First-principles data

gas-phase reaction B(SH)3 → B(SH)2 + SH / PBE0-D3(BJ) (remark: not checked against measurements) / bond dissociation energy at 298 K (as an enthalpy): 414.5 kJ mol⁻¹ / entropy change of the reaction at 298 K and 1 bar: 162 J/(mol K)
gas-phase reaction AlH → Al + H / r²SCAN-D4//PBE0-D3(BJ) (remark: not checked against measurements) / bond dissociation energy at 298 K (as an enthalpy): 286.2 kJ mol⁻¹
the gas-phase reaction Ti(OMe)4(PH3) → Ti(OMe)4 + PH3 / ωB97M(2)//PBE0-D3(BJ) (remark: not checked against measurements; a ligand is only loosely held) / bond dissociation energy at 298 K (as an enthalpy): 9.6 kJ mol⁻¹
gas-phase reaction GaCl2(OSiMe3) → GaCl2 + OSiMe3 / ωB97M-V//PBE0-D3(BJ) (remark: not checked against measurements) / bond dissociation energy at 298 K (as an enthalpy): 427.4 kJ mol⁻¹ / reaction Gibbs free energy at 298 K and 1 bar: 372 kJ mol⁻¹ / reaction Gibbs free energy at 500 K and 1 bar: 332 kJ mol⁻¹ / reaction Gibbs free energy at 700 K and 1 bar: 292 kJ mol⁻¹
gas-phase reaction VO(OH)3 → VO(OH)2 + OH / PBE0-D3(BJ) (remark: not checked against measurements) / bond dissociation energy at 298 K (as an enthalpy): 382.0 kJ mol⁻¹ / entropy change of the reaction at 298 K and 1 bar: 171 J/(mol K)
gas-phase reaction SiMe3(NMe2) → SiMe2(NMe2) + Me / PBE0-D3(BJ) / bond dissociation energy at 298 K (as an enthalpy): 363.5 kJ mol⁻¹ / entropy change of the reaction at 298 K and 1 bar: 162 J/(mol K)
gas-phase reaction ZnMe(CF3) → Zn(CF3) + Me / ωB97M-V//PBE0-D3(BJ) (remark: this method missed its lab check) / bond dissociation energy at 298 K (as an enthalpy): 313.5 kJ mol⁻¹ / reaction Gibbs free energy at 298 K and 1 bar: 269 kJ mol⁻¹ / reaction Gibbs free energy at 500 K and 1 bar: 237 kJ mol⁻¹ / reaction Gibbs free energy at 700 K and 1 bar: 205 kJ mol⁻¹
gas-phase reaction NH2I → NHI + H / r²SCAN-D4//PBE0-D3(BJ) (remark: not checked against measurements) / bond dissociation energy at 298 K (as an enthalpy): 373.9 kJ mol⁻¹
gas-phase reaction WCl(OH)5 → W(OH)5 + Cl / CCSD(T)//PBE0-D3(BJ) / bond dissociation energy at 298 K (as an enthalpy): 270.3 kJ mol⁻¹
the gas-phase reaction Co(dmae)2 → Co(dmae) + dmae, dmae: 2-dimethylaminoethoxo / ωB97M(2)//PBE0-D3(BJ) (remark: not checked against measurements; far from the other functionals) / bond dissociation energy at 298 K (as an enthalpy): 513.0 kJ mol⁻¹
gas-phase reaction SiMe3(OMe) → SiMe3 + OMe / PBE0-D3(BJ) (remark: not checked against measurements) / bond dissociation energy at 298 K (as an enthalpy): 458.9 kJ mol⁻¹ / entropy change of the reaction at 298 K and 1 bar: 165 J/(mol K)
the gas-phase reaction SbH2(NHMe) → SbH2 + NHMe / r²SCAN-D4//PBE0-D3(BJ) (remark: not checked against measurements) / bond dissociation energy at 298 K (as an enthalpy): 207.7 kJ mol⁻¹